Calculated properties

formula, case, method, remark, "effective CN in cation plane 1, counted from the surface toward which the polarization points", "effective CN in cation plane 2, counted from the surface toward which the polarization points", "effective CN in cation plane 3, counted from the surface toward which the polarization points", "effective CN in cation plane 4, counted from the surface toward which the polarization points", "effective CN in cation plane 5, counted from the surface toward which the polarization points"
"free-standing ZrO₂ slab (parent phase: polar orthorhombic Pca21, orientation: (111), cation layers: 5)", "polar axis c, 1×2 cell, with 3 × (OH⁻ added on the positive face and H⁺ added on the negative face) per 92 Å² cell", r2SCAN+rVV10, not checked against measurements, 5.8, 6.9, 6.7, 6.7, 5.9